compound  space group  system  method  remark  result
substitutional I at a lattice site 1.7 Å below the ferromagnetic Ni(100) surface  -  -  rev-vdW-DF2  a host atom moved far off its site; metastable, as the impurity lies over 1 eV lower away from the site  I height above the topmost atoms of the clean surface -1.28 Å; deviation of the iodine atom from the regular lattice position 0.41 Å; distance from the iodine atom to its nearest nickel neighbor 2.45 Å; q_Bader(I) 0.12 e; shift in the total slab moment -2.5 Bohr magnetons; maximum displacement of the host atoms 1.42 Å
single palladium atom supported on bare m-ZrO2(-111)  -  -  DFT-PBEsol  the same calculation in r2SCAN+rVV10 missed its lab check on metal adatoms  adatom adsorption energy, E_ads = E(slab+atom) − E(slab) − E(atom) -2.344 eV
the gas-phase dissociative ionization e⁻ + Cr(C2H4)(CO)4 → Cr(CO)4 + C2H4⁺ + 2 e⁻  -  -  PBE0-D3(BJ)//ωB97X-D3(BJ)  not checked against measurements  reaction threshold energy from thermochemistry at 0 K 11.69 eV
AlGa3P4  P-43m  titanium interstitial (Ti_i), ordered compound, μi set to the pure elements  rev-vdW-DF2 with HSE06 band edges  a lower state may be missing; not checked against measurements  energy of defect formation with the Fermi level at the gap centre 1.91 eV; thermodynamically stable charge state at EF = E_VBM + Eg/2 1 e
C  Fd-3m  yttrium substitutional (Y_C), net magnetization 1 μB (q = +2), 0 μB (q = +1)  DD-r2SCAN  may be a broken-symmetry spin state; the spin is unsure; the carrier changes its orbital on the way; such barriers missed their lab check, and real ones can be far lower  Marcus-theory energy barrier to hole capture, initial charge +1 0.01 eV
O vacancy near the interface of amorphous Al2O3 on monolayer MoS2  -  interface 2, depth 2.6 Å into a-Al2O3, 3 aluminum neighbors  HSE06+D3(BJ)  one site in one model  total spin magnetisation in charge state 0 0.00 Bohr magnetons; closest Al–Al distance across the vacancy at charge 0 2.76 Å
intermediate formed when CH4 oxidatively adds to Mo(C6H6)(CO)2 in the gas phase to afford MoH(C6H6)(CH3)(CO)2  -  singlet, containing both reactant and product bonds, off the reaction pathway  PBE0-D3(BJ)//ωB97X-D3(BJ)  not checked against measurements  enthalpy minus the summed enthalpies of the isolated reactants, all at 298 K -42.6 kJ mol⁻¹
thermal ALD of CoSi2 on Co/Si-terminated CoSi2(110) from Co(EtCp)2, then Si3H8  -  doses: 10 Pa for 2 s then 100 Pa for 10 s, with 5 s purges  a mean-field microkinetic model on RPBE//rev-vdW-DF2 (worse than guessing on published processes)  this model missed its lab check; growth from the precursor alone may be false; the model has no sink for the precursor's carbon, so any that stays limits growth; no growth of CoSi2; that may be false, as this functional puts deposition too far uphill  net Co GPC at 200 °C 0.00 atoms/nm²; net Si GPC at 200 °C 0.00 atoms/nm²; net Co GPC at 300 °C 0.00 atoms/nm²; net Si GPC at 300 °C 0.00 atoms/nm²; net Co GPC at 400 °C 0.00 atoms/nm²; net Si GPC at 400 °C 0.00 atoms/nm²
amorphous phase of In-Ga-Zn-O with 3:1:1 cation stoichiometry  -  O atom (bonded to 4 In at 2.08 to 2.28 Å), quenched sample no. 8, free of defects  LAK on r2SCAN geometries  such values missed their lab check; a learned potential made the glass  ¹⁷O quadrupolar coupling constant C_Q -1.02 MHz
reactant-side complex (gas-phase protolysis, TaBr2F3 + HF → TaBrF4 + HBr)  -  multiplicity = 1  ωB97X-D3(BJ)  -  S − S(separated reactants) at 298 K and 1 bar -128.7 J/(mol K); q_Hirshfeld (first reactant fragment) -0.15 e
bare InP(110)  -  O atom (bonded to H and O) of intact adsorbed H2O2, coverage 0.68 per nm²  r2SCAN on r2SCAN+rVV10 geometries  at best metastable, as a reacted form is lower; less sure, as electrons probably drifted into a level that the hole pulls down  Bader charge of O with the core hole (hole charge included) -0.40 e; Bader electrons gained by the adsorbate upon core-hole creation (overestimates the charge transfer) 0.59
perovskite SrZrO3 supercell of 8 formula units with 2 Zr replaced by Y and 1 O removed  -  cell relaxed to zero stress, most favorable configuration found, in space group Pm, pseudocubic coordinate system with a ≤ b ≤ c  r2SCAN+rVV10  this method missed its lab check; the cell is polar, so this may be a frozen ferroelectric's response  soft-mode frequency along the a axis 68 1/cm; frequency of the b-polarised soft phonon 216 1/cm; soft phonon frequency for polarization along c 68 1/cm; fractional soft-mode contribution to ε_ion along a 0.19; Δε_soft/ε_ion along b 0.26; c-axis soft-mode contribution normalized to the c-axis ionic dielectric constant 0.10
Si  -  nickel interstitial next to a tin substitutional (Ni_i–Sn_Si), charge +1, spin 1/2, about Cs symmetry, nucleus: Si with 4 Si at 2.34 to 2.37 Å, 4.46 Å from the atom with the most spin, mean of 2 alike  DFT-HSE06  sensitive to the k-mesh; the isotropic part lacks core polarization  smallest-magnitude principal value of the ²⁹Si hyperfine tensor -5.00 MHz; ²⁹Si hyperfine parameter A2 (principal values ordered by magnitude) -5.39 MHz; ²⁹Si A-tensor eigenvalue of greatest magnitude -13.2 MHz
AlI3 on Al-terminated Al3Ta(110) with 3.6 preadsorbed N(CH3)2 per nm²  -  surface cell area 1.4 nm²  RPBE//rev-vdW-DF2  the same calculation in rev-vdW-DF2 missed its lab check on clean surfaces; the layer rearranges into a higher form than its reference, and a lower one may exist; it may split as it lands  adsorbate binding energy (negative = attractive) 0.78 eV; adsorption energy penalty vs. the clean surface (positive = weaker binding) 2.35 eV
Si vacancy near the interface of nitrided SiO2 on Si(110)  -  2.7 Å on the Si side of interface 1, site bonded to 4 Si atoms  DFT-HSE06  one site in one model; this method missed its lab check  A_iso(29Si) of the atom with the highest spin population, q = -1 -388.0 MHz
beta-Ga2O3  C2/m  In on Ga's site next to a vacancy of Ga, charge -2, spin 1/2, on the Ga site with 4 O at a mean 1.84 Å and the Ga site with 6 O at a mean 2.00 Å, about Cs symmetry  DD-PBE0 on HSE06 geometries  -  combined contribution of all gallium atoms to the net spin magnetisation -0.02 electrons; combined contribution of all indium atoms to the net spin magnetisation 0.00 electrons; combined contribution of all oxygen atoms to the net spin magnetisation 1.02 electrons
hydroxylated monoclinic HfO2(-111), with 2.3 terminal OH and 2.3 bridging OH per nm²  -  band of the symmetric Mo-F stretch of F bonded to Mo (one mode per cell) at the reacting site after the step O-H* + MoF6 → O-MoF5* + HF, 1.3 nm² cell  r2SCAN+rVV10  other bonds also changed, which the equation doesn't show; the product may have lower forms  d_avg of the bonds involved in the stretching mode 1.843 Å; interatomic force constant along the bond axis, from the Cartesian Hessian 23.6 eV/Å²
α-cristobalite SiO2(101) with a single-silanol density of 4.9 nm⁻²  -  band of the bend of OH bonded to Hf and Si (one mode per cell) at the reacting site after the step Ga-O-H* + HfCl4 → Ga-O-HfCl3* + HCl (earlier: GaMe3 binds at O-H and loses Me as CH4, then H2O replaces the grafted group's Me with OH, releasing CH4 (twice)), cell area 1.6 nm²  DFT-PBEsol  not checked against measurements; another conformer than in r2SCAN+rVV10; the product may have lower forms; rough, from few k-points  total in-plane IR intensity per cell (both components added) 210 km/mol
hexagonal La2O3  P-3m1  vacancy of O, charge -2, spin 1, on the O site with 4 La at a mean 2.39 Å, about C3v symmetry, nucleus: O with 4 La at 2.35 to 2.48 Å, 8.49 Å from the atom with the most spin  r2SCAN on HSE06 geometries  in a test radical the isotropic part was over 25% off the all-electron value  a_iso(¹⁷O) 2.42 MHz; anisotropic ¹⁷O hyperfine coupling constant b (A∥ = a + 2b) 0.17 MHz
the third transition state in the aqueous cleavage of the Si-O bond of Si(OH)3-OSi(OH)3 (a cluster model of SiO2) by H3PO4  -  1 further explicit water, etchant at 1 mol/L, associative path; at this point: Si-O breaks  B3LYP-D4/C-PCM  -  Si(central)–O(leaving) bond length 2.210 Å; imaginary-mode frequency νi (magnitude) 98 1/cm
Al(CH3)2F on Al-terminated D0₂₃-ZrAl3(110)  -  -  detailed balance with unit sticking on optB88-vdW//rev-vdW-DF2  the same calculation in rev-vdW-DF2 missed its lab check on binding energies; some starts fell apart, so it may be short-lived  log10 of the rate constant for desorption in s⁻¹ at 200 °C 2.8; log10 of the rate constant for desorption in s⁻¹ at 300 °C 5.4; log10 of the rate constant for desorption in s⁻¹ at 400 °C 7.2
orthorhombic GeSe  -  silver replacing germanium (Ag_Ge)  r2SCAN+rVV10 with HSE06 band edges  a further charge may be stable; this method missed its lab check  most positive thermodynamically stable charge state 0.00 e; lowest stable net charge -1 e
reaction Al(CH3CH(CH2)CH3)2* + Ni(tmeda)Cl2* → Al(CH3CH(CH2)CH3)2Cl* + Ni(tmeda)Cl* on Al/Ni-terminated NiAl(110)  -  tmeda: tetramethylethylenediamine  optB88-vdW//rev-vdW-DF2  the same calculation in rev-vdW-DF2 missed its lab check; the path may rise further; only an estimate, as no saddle converged; further bonds break past the saddle  energy barrier measured from the isolated adsorbed reactants 0.24 eV
reaction Rh(MeCp)(chd)* → Rh(cyclo[C(CH2)CHCHCHCH])(chd)* + H* on Rh(111) precovered with 1.3 (MeCp) per nm²  -  1.57 nm² cell, chd: 1,3-cyclohexadiene  r2SCAN+rVV10//rev-vdW-DF2  the same calculation in rev-vdW-DF2 missed its lab check on clean surfaces' barriers; the slab's lower magnetic state isn't used  barrier height from the adsorbed reactant to the transition state 0.36 eV; change in transition-state energy from the clean surface, with both energies relative to the gas 0.45 eV